Calculated properties

With LDA, we obtain for KCs3BrICl2 in P4/mmm (+4.5% shear strain between [001] and [100]) a hole mass (harmonic mean over directions) of 0.888 m_e, an energy relative to the unstrained cell of 1.032 meV/atom and a shear stress of 0.175 GPa.

With GFN1-xTB (tight binding), we obtain for WSSe in Cm a hole mass (harmonic mean over directions) of 0.726 m_e.

With LDA+SOC, we obtain for half-Heusler TaFeSb in F-43m (-1.5% uniaxial strain along [110]) (remark: doubtful) a hole mass (harmonic mean over directions) of 0.984 m_e.

Calculations on cubic perovskite CaHfO3 in Pm-3m with r2SCAN (remark: doubtful) yield a hole mass (harmonic mean over directions) of 1.310 m_e.

Calculations on K2Te in Fm-3m with PBEsol (remark: doubtful) yield a hole mass (harmonic mean over directions) of 2.436 m_e.

Calculations on tetragonal ZrSi₅N₈ in I4̄, no. 82 with rev-vdW-DF2 (remark: doubtful) yield a hole mass (harmonic mean over directions) of 1.621 m_e.

Calculations on tetragonal ordered AlAs₀.₅Sb₀.₅ in P4̄m2, no. 115 (+2% biaxial strain in the (001) plane) with revPBE yield a hole mass (harmonic mean over directions) of 0.154 m_e, an energy relative to the unstrained cell of 5.946 meV/atom and a mean in-plane stress, positive in tension of 1.703 GPa.

Calculations on monoclinic ordered Ga₀.₇₅Al₀.₂₅N in Cm, no. 8 with LDA yield a hole mass (harmonic mean over directions) of 0.508 m_e.

With PBE+D3(BJ), we obtain for tetragonal NaH₂N in P4₂/ncm, no. 138 (remark: doubtful) a hole mass (harmonic mean over directions) of 2.538 m_e.

With rSCAN, we obtain for YScAlInN4 in Cm (+2.4% uniaxial strain along [001], other dimensions held) (remark: doubtful) a hole mass (harmonic mean over directions) of 0.538 m_e.

Calculations on monoclinic ordered Sn₀.₂₅Ge₀.₇₅O₂ in P2, no. 3 (+2% uniaxial strain along [001]) with PBEsol (remark: doubtful) yield a hole mass (harmonic mean over directions) of 2.008 m_e.

Calculations on 27R-SiC in R3m, no. 160 (+0.8% uniaxial strain along [11-20]) with GFN1-xTB (tight binding) yield a hole mass (harmonic mean over directions) of 0.931 m_e. Measurements on unstrained SiC (6H, P63mc) find a hole mass of 1 m_e.

With r2SCAN, we obtain for InGa3Al2N6 in Cm (remark: doubtful) a hole mass (harmonic mean over directions) of 0.653 m_e.

With PBEsol, we obtain for tetragonal magnesium scandium oxide MgSc₂O₄ in I4/mmm, no. 139 (on the lattice of MgY2O4) a hole mass (harmonic mean over directions) of 1.188 m_e.

Calculations on MoSTe in R3m (at 2 GPa) with TASK yield a hole mass (harmonic mean over directions) of 0.710 m_e.

With PBE, we obtain for SrPb2Zr2Nb2O12 in R-3m a hole mass (harmonic mean over directions) of 1.573 m_e.

Calculations on monoclinic hafnium platinum sulfide Hf₃PtS₈ in P2/m, no. 10 with PBE+D3(BJ) yield a hole mass (harmonic mean over directions) of 0.606 m_e, a shear modulus (Hill average) of 22.22 GPa, a Young's modulus (Hill average) of 55.87 GPa and a Poisson's ratio (Hill average) of 0.257.

With AM05, we obtain for rutile TiO₂ in P4₂/mnm, no. 136 (+1.8% shear strain between [110] and [001]) a hole mass (harmonic mean over directions) of 3.637 m_e, an energy relative to the unstrained cell of 1.250 meV/atom and a shear stress of 2.127 GPa. In the lab, unstrained TiO2 (anatase, I41/amd) shows a hole mass of 0.8 m_e.

With r2SCAN, we obtain for rhombohedral Sr₂HgB₂O₆ in R3̄m, no. 166 (-2% biaxial strain in the (0001) plane) (remark: doubtful) a hole mass (harmonic mean over directions) of 1.260 m_e.

With RPBE, we obtain for hexagonal ordered ScGa₀.₅Al₀.₅O₃ in P6̄m2, no. 187 a hole mass (harmonic mean over directions) of 1.176 m_e.

Calculations on rhombohedral scandium indium aluminum oxide ScIn₂AlO₆ in R3, no. 146 with PBEsol (remark: doubtful: the differences between the cells may be largely numerical noise or rounding) yield a hole mass (harmonic mean over directions) of 2.399 m_e.

Calculations on ScAlO3 in R-3 with WC yield a hole mass (harmonic mean over directions) of 1.978 m_e.

With PBE, we obtain for cubic ordered Sn₀.₂₅Si₀.₇₅C in P4̄3m, no. 215 (-1.6% uniaxial strain along [111]) a hole mass (harmonic mean over directions) of 0.637 m_e, an energy relative to the unstrained cell of 4.039 meV/atom and a uniaxial stress, positive in tension of -6.859 GPa.

Calculations on orthorhombic BaMgTe₂O₇ in Ama2, no. 40 (-1.5% uniaxial strain along [100]) with PBE (remark: doubtful) yield a hole mass (harmonic mean over directions) of 1.683 m_e.

Calculations on tetragonal zinc tin oxide ZnSnO₂ in P4mm, no. 99 with LDA (remark: doubtful) yield a hole mass (harmonic mean over directions) of 0.967 m_e.

With PBEsol, we obtain for rhombohedral KNbO₃ (+2% uniaxial strain along [11-20], other dimensions held) (remark: doubtful) a hole mass (harmonic mean over directions) of 1.545 m_e.

Calculations on orthorhombic PHF₂ in P2₁2₁2₁, no. 19 (-2% biaxial strain in the (001) plane) with r²SCAN+D3(BJ) yield a hole mass (harmonic mean over directions) of 1.017 m_e, an energy relative to the unstrained cell of 2.065 meV/atom and a mean in-plane stress, positive in tension of -0.754 GPa.

With AM05, we obtain for KYSi2O6 in I-42m (remark: doubtful) a hole mass (harmonic mean over directions) of 1.054 m_e.

Calculations on monoclinic SnGe₂O₆ in C2, no. 5 (+2% biaxial strain in the (010) plane) with PBEsol (remark: doubtful) yield a hole mass (harmonic mean over directions) of 7.008 m_e.

With LDA, we obtain for ScTlS2 in P63/mmc (+5.4% shear strain between [0001] and [1-100]) a hole mass (harmonic mean over directions) of 0.292 m_e, an energy relative to the unstrained cell of 6.512 meV/atom and a shear stress of 1.730 GPa.

With PBEsol, we obtain for Ga4HfO8 in C2/m (on the lattice of Ga4GeO8) (remark: doubtful) a hole mass (harmonic mean over directions) of 1.226 m_e.

Calculations on orthorhombic barium scandium tantalum oxide Ba₂ScTaO₆ in Pmm2, no. 25 with r2SCAN (remark: doubtful) yield a hole mass (harmonic mean over directions) of 1.712 m_e.